Computed values

We ran r2SCAN+rVV10 with HSE06 band edges on C2/m ZnV2O6(10-1) on I41/a BaAu2O4(112) and found that its valence band offset Ev(ZnV2O6) − Ev(BaAu2O4) is -1.61 eV and its conduction band offset Ec(ZnV2O6) − Ec(BaAu2O4) is -1.03 eV.
When Ge(110) [Fd-3m]/CaZrO3(001) [Pnma], coincidence cell 2 is calculated with r2SCAN+rVV10 with HSE06 band edges, the valence band offset Ev(Ge) − Ev(CaZrO3) is 4.05 eV and the conduction band offset Ec(Ge) − Ec(CaZrO3) is -0.916 eV.
When the junction between KTaO3 and LaAlxSc1−xO3 (x = 0.5), coherently strained to (001)-oriented SrTiO3 is calculated with a dielectric-dependent hybrid+SOC, the valence band offset Ev(KTaO3) − Ev(LaAl0.5Sc0.5O3) is -0.127 eV, the calculated energy gap of KTaO3 is 3.85 eV and the calculated energy gap of LaAl0.5Sc0.5O3 is 6.46 eV.
We ran r²SCAN on NaSnSe2 (P-1) (no spin) and found that its ΔEf is -0.78 eV per atom.
When CuFeO2(01-12) [R-3m] deposited on ZnIn2Se4(100) [I-4] is calculated with r2SCAN+rVV10, the work of separation is 0.303 J/m2, the minimum distance across the interface d_min is 2.27 angstrom and the interfacial dipole shift is 0.0104 eV.
We ran r2SCAN+rVV10 on Fm-3m CrN(100) on Fd-3m CoCr2O4(100) and found that its minimum distance across the interface d_min is 1.90 angstrom and its interfacial dipole shift is -1.25 eV.
We ran r2SCAN+rVV10 with HSE06 band edges on GeTe(111) [Fm-3m]/MoS2(0001) [R3m] and found that its valence band offset Ev(GeTe) − Ev(MoS2) is 1.11 eV and its conduction band offset Ec(GeTe) − Ec(MoS2) is -0.0212 eV.
When the a-SiO2/a-HfO2 interface with Sr–P oxide interlayer (cation ratio 75:25) is calculated with r²SCAN (remark: a learned potential made the glass), the increase in stack thickness is 2.81 angstrom and the energy per cation relative to the crystalline oxide is -1.30 eV.
When the Nb2CS2/PdS2 monolayer contact is calculated with r2SCAN+rVV10 with HSE06 band edges (remark: this method failed a lab check: a barrier's change between two contacts, against spectra), the n-type barrier height is 1.50 eV and the p-type barrier height is 0.737 eV.
When KMgF3(110) [Pm-3m] deposited on CuGaSe2(110) [I-42d] is calculated with r2SCAN+rVV10, the work of separation is 0.626 J/m2, the minimum distance across the interface d_min is 2.00 angstrom and the interfacial dipole shift is -1.22 eV.
When Lu2O3(110) [Ia-3] deposited on ZnTe(110) [F-43m] is calculated with r2SCAN+rVV10, the work of separation is 0.559 J/m2, the minimum distance across the interface d_min is 1.96 angstrom and the interfacial dipole shift is -1.52 eV.
When MoTe2(0001) [P63/mmc]/AlInAs2(001) [P-4m2] [zincblende (100)] is calculated with r2SCAN+rVV10 with HSE06 band edges, the valence band offset Ev(MoTe2) − Ev(AlInAs2) is -0.485 eV and the conduction band offset Ec(MoTe2) − Ec(AlInAs2) is -0.674 eV.